Calculated properties

compound	symmetry	system	method	result	lab value
K2V3O8 fresnoite	-	-	DFT-r2SCAN	atomic volume 15.9 Å3/atom	-
Ti2Co5GaB2	P4/mbm	(210) surface	DFT-r2SCAN	surface formation energy 2.70 J/m^2	-
Sn2Te3	R-3m	-	r²SCANh	calculated bandgap energy 0.00 eV	-
triclinic tetravanadium heptoxide	P-1	-	r²SCAN+U+rVV10	ΔH_f -2.51 eV/atom	formation enthalpy = -631 kcal/mol (298 K)
K2AgP	Cmcm	-	r²SCAN+rVV10	modulus of rigidity 14 GPa; E-modulus 36 GPa	-
double perovskite Ca2FeMoO6	-	-	DFT-HSE06	calculated bandgap energy 0.45 eV	-
cubic HfMoZn4	F-43m	-	DFT-r2SCAN	net magnetization 0.00 μB/atom	-
monoclinic Cs8In2O7	P2_1/c	-	DFT-r2SCAN	net magnetization 0.00 μB/atom	-
monoclinic CaAs2P	C2/m	-	r²SCAN+rVV10	crystal density 4.17 g/cm^3; energy above the lowest-energy combination of other phases 7 meV per atom; cohesive energy (E_coh) 3.68 eV/atom; total density of states (TDOS) at E_F 0.03 per eV per atom	-
rhombohedral Al2Hf5N3	R-3m	-	DFT-r2SCAN	net magnetization 0.00 μB/atom	-
Ba5Ge2N6	P212121	K on Ba's site	r²SCAN, against HSE06's band edges	donor ionization energy 1.98 eV; depth ΔE of the deepest defect level from the closer of E_c and E_v 0.62 eV; dopant acceptor ionization energy E_A − E_V 0.62 eV	-
In24IrAs7Se24	Cm	-	r²SCAN+rVV10	ΔH_f -0.51 eV/atom	-